Simulation summary

## Ir2RuW in #119
PET-OMat-S (machine-learned potential) results
heat of formation: -0.19 eV atom⁻¹

## YScO3 in R3c
DFT (LDA) results
calculated Eg (direct): 4.443 eV

## Sr2PdPtH8 in C2/m
MACE-MPA-0 (machine-learned potential) results
bulk modulus: 39 GPa

## AgAlSiSe4 in I-4
DFT-HSE06 results
calculated Eg: 2.87 eV

## ordered W0.5Mo0.5O3 in #160, +1% uniaxial strain along [0001]
DFT-r2SCAN results
V/N: 14.1 Å³/atom

## ordered Sn2.5Si1.5Pb in #160
DFT-PBEsol results
heat of formation: 0.26 eV atom⁻¹

## Cu2GeSe3 in #157
HSE12s results
calculated Eg: 0.00 eV
observed: Cu2GeSe3 (monoclinic): band gap 0.78 eV

## HgP2 in #194, at 8 GPa
HSE06+D3(BJ) results
remark: doubtful: it relaxed to a cell whose proportions differ from the given one's by over 8%; without LO-TO splitting
highest-frequency Γ mode without LO–TO splitting: 519 1/cm

## Nb6CN5 in #38
DFT-PBEsol results
heat of formation: -1.17 eV atom⁻¹

## GaSi5 in #187, on the lattice of GaAl5
DFT-PBEsol results
electronic DOS in a window of about ±0.2 eV centered on the Fermi energy: 0.458 states/eV per atom
orientationally averaged unscreened plasma frequency: 12.07 eV
Drude ħω_p (ab-plane component): 13.15 eV
ħω_p,c: 9.561 eV
(ρλ)_avg over directions: 5.115 10⁻¹⁶ Ω m²
in-plane ρ0 × λ (⊥ c): 4.441 10⁻¹⁶ Ω m²

## MoHfSi2C4 in #156, +1% biaxial strain in the (0001) plane
SevenNet-l3i5 (machine-learned potential) results
total energy per atom referenced to zero strain: 3.020 meV atom⁻¹
mean in-plane stress (negative in compression): 3.758 GPa

## Cd3Pt4Al in I4/mmm
BEEF-vdW results
heat of formation: -0.46 eV atom⁻¹

## CrVB2 in #38, at 5 GPa
DFT-HSE06 results
remark: without LO-TO splitting
highest-frequency Γ mode without LO–TO splitting: 818 1/cm

## TaMo2Pt in Ama2
DFT-PBEsol results
heat of formation: -0.25 eV atom⁻¹

## RhMg2 in #12
DFT-PBEsol results
V/N: 16.8 Å³/atom

## Cu2Nb in #139
DFT-r2SCAN results
electronic DOS in a window of about ±0.2 eV centered on the Fermi energy: 0.697 states/eV per atom
⟨vF⟩: 5.878 10⁵ m/s
orientationally averaged unscreened plasma frequency: 7.308 eV
Drude ħω_p (ab-plane component): 7.803 eV
ħω_p,c: 6.200 eV
(ρλ)_avg over directions: 5.936 10⁻¹⁶ Ω m²

## BiLaNa2Te4 in #10
DFT-r2SCAN results
me*: 0.26 m_e

## MoZnCdMgO6 in #146
DFT-r2SCAN results
directionally averaged hole effective mass (harmonic mean): 2.017 m_e

## La2InAl in P4/mmm
DFT-HSE06 results
elastic-constant Debye temperature TD: 240.6 K

## Ga5InB2Sb8 in #160
DFT-r2SCAN results
V/N: 26.9 Å³/atom

## Mo3Nb2Hf in #123
DFT-HSE06 results
remark: doubtful: it includes the strain energy of another functional's geometry
heat of formation: -0.04 eV atom⁻¹

## Nb2GaC MAX phase in P63/mmc, +0.8% biaxial strain in the (10-10) plane
DFT-r2SCAN results
electronic DOS in a window of about ±0.2 eV centered on the Fermi energy: 0.422 states/eV per atom
total energy per atom referenced to zero strain: 1.942 meV atom⁻¹
mean in-plane stress (negative in compression): 2.742 GPa

## Al2GaSc2N5 in #160
r2SCAN+D3(BJ) results
directionally averaged hole effective mass (harmonic mean): 0.730 m_e

## AgSrSCl in #129, +1.2% uniaxial strain along [001]
DFT-HSE06 results
calculated Eg: 2.14 eV